Computed values

In3Sb5O12 (space group I-43m); r²SCAN; bulk modulus 80 GPa
Fe2Sb3As (space group Pm); r²SCAN; log moment slope with log volume 2.78; hydrostatic bulk modulus 70.9 GPa